Compound  Symmetry  Method  Bulk modulus [GPa]
HfNb4Si2Sb  I4/mcm  r²SCAN  179